Calculated properties

## Al diffusion along the (10-12)[1-210] symmetric tilt grain boundary in hcp Ru
RPBE results
remark: the same calculation in r2SCAN missed its lab check
segregation energy from its most stable site in bulk Ru (negative if bound): -0.54 eV